Calculated properties

reactant complex of the gas-phase protolysis NiH(tmeda)Cl + H2 → NiH2(tmeda) + HCl, triplet; tmeda: tetramethylethylenediamine
functional: PW6B95-D3(BJ)//ωB97X-D3(BJ)
remark: not checked against measurements; a ground state's spin is unsure
enthalpy change from the free reactants at 298 K: -1.8 kJ mol⁻¹

the reactant complex of the gas-phase ligand exchange WH2(O)F2 + SiH4 → WH3(O)F + SiH3F, singlet
functional: ωB97M-V//ωB97X-D3(BJ)
remark: not checked against measurements
enthalpy change from the free reactants at 298 K: -7.1 kJ mol⁻¹